Computed values

Task: estimate the PET-MAD-S 1.6 (machine-learned potential) result for LiBeP (space group P-6m2, no. 187).
Answer: enthalpy of formation -0.6 eV/atom

Task: estimate the HSE06 result for ZrRuFePb (space group F-43m).
Answer: enthalpy of formation 0.0 eV/atom

Task: estimate the BEEF-vdW result for CaCu2Te2 (space group P-3m1).
Answer: enthalpy of formation -0.6 eV/atom

Task: estimate the r²SCAN result for KLi2SbSe3S (space group Cm, no. 8).
Answer: enthalpy of formation -1.0 eV/atom

Measurements on AuIn (phase not stated) find a formation enthalpy of -0.234 eV/atom (298.15 K).
Q: What does PBEsol give for AuIn (space group P-1, no. 2)?
A: The enthalpy of formation is -0.2 eV/atom.

Task: estimate the LDA result for AgLiIn2Se4 (space group I-4) (remark: doubtful: it includes the strain energy of another functional's geometry).
Answer: enthalpy of formation -0.6 eV/atom

Task: estimate the r²SCAN result for SrPtGe3 (space group I4mm).
Answer: enthalpy of formation -0.7 eV/atom

Task: estimate the optB88-vdW result for SrAg2Se2 (space group P-3m1).
Answer: enthalpy of formation -1.0 eV/atom

Task: estimate the rVV10 result for Si2STeSe2 (space group Cm, no. 8).
Answer: enthalpy of formation -0.3 eV/atom

Task: estimate the PET-OMat-S (machine-learned potential) result for KCu4P3 (space group R-3m, no. 166).
Answer: enthalpy of formation -0.1 eV/atom

Q: What does HSE06 give for TiRu5Al4 (space group P4/mmm, no. 123) (remark: doubtful: it includes the strain energy of another functional's geometry)?
A: The enthalpy of formation is -0.9 eV/atom.

Q: What does HSE06 give for Hf3ZrCN3 (space group P3m1, no. 156) (remark: doubtful: it includes the strain energy of another functional's geometry)?
A: The enthalpy of formation is -1.5 eV/atom.